Simulation summary

Calculations on stannite-type Cu2HgSiTe4 (temperature: 300, bands: hse06, carriers: holes, doping: 19) with perturbation theory (r²SCAN) yield a clamped-ion permittivity ε∞ used for AMSET transport calculations of 13.6.
With perturbation theory (r²SCAN), we obtain for Lu4C3 (space group I-43d, no. 220) (temperature: 600, bands: hse06, carriers: electrons, doping: 19) a clamped-ion permittivity ε∞ used for AMSET transport calculations of 14.3.
With perturbation theory (r²SCAN), we obtain for Mg11SnAs8 (space group P-3m1) (temperature: 900, bands: hse06, carriers: electrons, doping: 19) a clamped-ion permittivity ε∞ used for AMSET transport calculations of 10.9.
With perturbation theory (r²SCAN), we obtain for Si2TeS (space group P21) (temperature: 900, bands: hse06, carriers: holes, doping: 19) a clamped-ion permittivity ε∞ used for AMSET transport calculations of 8.6.
With perturbation theory (r²SCAN), we obtain for Ag2MgGeTe4 (space group I-4, no. 82) (temperature: 900, bands: hse06, carriers: electrons, doping: 19) a clamped-ion permittivity ε∞ used for AMSET transport calculations of 9.9.
Calculations on zincblende beryllium polonide (temperature: 600, bands: hse06, carriers: electrons, doping: 19) with perturbation theory (r²SCAN) yield a clamped-ion permittivity ε∞ used for AMSET transport calculations of 8.4.
Calculations on ZrAuGa (space group F-43m) (temperature: 900, bands: hse06, carriers: holes, doping: 19) with perturbation theory (r²SCAN) yield a clamped-ion permittivity ε∞ used for AMSET transport calculations of 19.7.
Calculations on Ag3Sn2Si3P6 (space group I-43m, no. 217) (temperature: 600, bands: hse06, carriers: holes, doping: 19) with perturbation theory (r²SCAN) yield a clamped-ion permittivity ε∞ used for AMSET transport calculations of 21.5.
Calculations on Pd3TeO6 (space group C2/m, no. 12) (temperature: 900, bands: hse06, carriers: electrons, doping: 19) with perturbation theory (r²SCAN) yield a clamped-ion permittivity ε∞ used for AMSET transport calculations of 8.5.
Calculations on Si4TeS2 (space group Pmn21) (temperature: 900, bands: hse06, carriers: holes, doping: 19) with perturbation theory (r²SCAN) yield a clamped-ion permittivity ε∞ used for AMSET transport calculations of 9.8.
Calculations on hexagonal perovskite barium nickelate (temperature: 600, bands: hse06, carriers: electrons, doping: 19) with perturbation theory (r²SCAN+U) yield a clamped-ion permittivity ε∞ used for AMSET transport calculations of 5.5.
With perturbation theory (r²SCAN), we obtain for AgScSe2 (space group R-3m, no. 166) (temperature: 300, bands: hse06, carriers: holes, doping: 19) a clamped-ion permittivity ε∞ used for AMSET transport calculations of 9.2.